At the r²SCAN level, an In atom (with a share of the trapped electrons; neighbours O at 2.08, 2.12, 2.13 and 2.22 Å; nearest metal In at 2.88 Å; 3.37 Å from the defect) at interstitial H (charge -1; as a hydroxyl; nearest metals In at 2.5 Å, Ga at 2.5 Å, Ga at 2.6 Å, Zn at 2.6 Å and In at 3.1 Å) in low-density amorphous InGaZnO4 (5.53 g/cm³) (remark: a learned potential made the glass; metals trap two of the electrons, and in HSE06 such forms are almost never as stable as charge +1; includes a lasting rearrangement of the glass) shows a gain of s electrons in the atom's sphere (relative to the same atom without the defect) of 0.05.